Simulation summary

Calculations on ordered SnSe0.5S1.5 in No. 26 with PET-OMat-S (machine-learned potential) yield a formation energy from the elements of -0.19 eV per atom.
Calculations on BaMn2PBi in I4mm with rMS-RPBEl (remark: not the ground state) yield a magnetic moment per atom of 0.89 μB per atom.
Calculations on PtFeCo6 in No. 65 with DFT (LDA) yield an electronic DOS in a window of about ±0.2 eV centered on the Fermi energy of 1.207 states/eV per atom, a spin polarisation near the Fermi level of -53.31 % and a highest spin moment of any atom of 2.508 μ_B.
Calculations on CaN6 in No. 70 (-1.2% biaxial strain in the (100) plane) with DFT (r2SCAN) yield an electron effective mass m* of 0.83 m_e.
Calculations on ordered Ge0.5625Si0.4375 in No. 156 with LAK yield a theoretical minimum direct energy gap of 1.096 eV.
With hybrid DFT (HSE06), we obtain for TaZn2 in No. 227 an electronic DOS in a window of about ±0.2 eV centered on the Fermi energy of 0.330 states/eV per atom, a G_VRH of 102.6 GPa, a modulus of elasticity (Hill average) of 253.3 GPa, a stiffness matrix element C11 of 302.9 GPa, a stiffness matrix element C12 of 86.46 GPa and a stiffness matrix element C44 of 99.10 GPa.
Calculations on HgGaSbS in No. 160 with DFT (r2SCAN) yield a volume per atom of 27.6 A^3/atom.
With DFT (r2SCAN), we obtain for LaY2In3Se6 in No. 12 (C2/m order with 56% unlike pairs) a total energy with respect to the C2/m configuration with 67% unlike-atom pairs of -1.177 meV atom⁻¹.
With TM, we obtain for ordered In0.875Ga0.125Se0.5S0.5 in No. 156 a theoretical electronic band gap of 0.81 eV.
With AK13, we obtain for PbZrO3 in No. 38 (+1.5% uniaxial strain along [001]) an electron effective mass m* of 0.47 m_e.
With DFT (r2SCAN), we obtain for Pb4CdS3Se2 in I4/mmm (+2.4% uniaxial strain along [001], other dimensions held) a theoretical electronic band gap of 0.59 eV.
Calculations on Ag8Al2P in No. 12 (on the lattice of Pd8Al2P) with DFT (r2SCAN) yield an electronic DOS in a window of about ±0.4 eV centered on the Fermi energy of 0.282 states/eV per atom.